Simulation summary

r2SCAN predicts that the (11-20) surface of TiMoC in R3m (4.5 Å film) has a ⟨d_NN⟩ of 2.019 Å, a geometric slab thickness excluding atomic radii of 2.981 Å and a smallest interatomic separation of 1.945 Å.
r2SCAN gives the (010) surface of IrRhGe4 in I41/amd (8.3 Å film) a ⟨d_NN⟩ of 2.501 Å, a geometric slab thickness excluding atomic radii of 6.304 Å and a smallest interatomic separation of 2.479 Å.
r2SCAN gives a (11-20)-oriented hexagonal Ta-Ni-Cu compound TaNiCu surface in P-6m2 (d_slab = 4.1 Å) a ⟨d_NN⟩ of 2.571 Å, a geometric slab thickness excluding atomic radii of 2.850 Å and a smallest interatomic separation of 2.540 Å.
r2SCAN predicts that a (001)-oriented monoclinic La-Ni-Ag-Zn compound La2NiAgZn surface in P21/m (d_slab = 20.7 Å) has a ⟨d_NN⟩ of 2.666 Å, a geometric slab thickness excluding atomic radii of 18.91 Å and a smallest interatomic separation of 2.400 Å.
HSE06 predicts that a (100)-oriented tetragonal rubidium copper gold chloride Rb2CuAuCl6 surface in I4/mmm (d_slab = 14.0 Å) has a ⟨d_NN⟩ of 2.505 Å, a geometric slab thickness excluding atomic radii of 14.31 Å and a smallest interatomic separation of 2.130 Å.
r²SCAN+rVV10 predicts that an ultrathin sheet of orthorhombic Ge2Si3C5 in Imm2 (2 monolayers) has a ⟨d_NN⟩ of 1.871 Å, a thickness t measured between outermost atomic centres of 25.13 Å and a mean layer spacing of 14.42 Å.
r2SCAN gives a (001)-oriented orthorhombic hafnium oxide Hf2O surface in Pnnm (d_slab = 7.9 Å) a ⟨d_NN⟩ of 2.177 Å, a geometric slab thickness excluding atomic radii of 6.075 Å and a smallest interatomic separation of 2.117 Å.
HSE06 gives the (010) surface of monoclinic yttrium niobate (YNbO4) in P2/c (d_slab = 10.8 Å) a ⟨d_NN⟩ of 1.922 Å, a geometric slab thickness excluding atomic radii of 10.12 Å and a smallest interatomic separation of 1.820 Å.
r2SCAN predicts that a (11-20)-oriented hexagonal Zr-Au-Cu compound ZrAuCu surface in P-6m2 (d_slab = 11.2 Å) has a ⟨d_NN⟩ of 2.691 Å, a geometric slab thickness excluding atomic radii of 9.014 Å and a smallest interatomic separation of 2.563 Å.
r2SCAN predicts that a (10-10)-oriented hexagonal Hf-Ti-Al compound Hf2TiAl3 surface in P63/mmc (d_slab = 9.2 Å) has a ⟨d_NN⟩ of 2.751 Å, a geometric slab thickness excluding atomic radii of 8.268 Å and a smallest interatomic separation of 2.565 Å.
r2SCAN predicts that a (110)-oriented tetragonal Ru3GeSi2 surface in P4/mmm (d_slab = 8.3 Å) has a ⟨d_NN⟩ of 2.488 Å, a geometric slab thickness excluding atomic radii of 6.780 Å and a smallest interatomic separation of 2.430 Å.
HSE06 predicts that a (110)-oriented orthorhombic Rb3TaSe2Po2 surface in Fmm2 (d_slab = 21.2 Å) has a ⟨d_NN⟩ of 2.867 Å, a geometric slab thickness excluding atomic radii of 20.31 Å and a smallest interatomic separation of 2.354 Å.